Q: What does DFT-HSE06 give for the N-Al pair (N_O–Al_Sn) in rutile SnO2 (P4_2/mnm) (charge -1, spin 1/2, about C2v symmetry, nucleus: Sn with 6 O at 2.04 to 2.07 Å, 4.78 Å from the atom with the most spin) (remark: the isotropic part lacks core polarization)?
A: The isotropic ¹¹⁹Sn hyperfine coupling constant A_iso is 31.7 MHz and the anisotropic part (A∥ − a)/2 of the ¹¹⁹Sn hyperfine interaction is 0.79 MHz.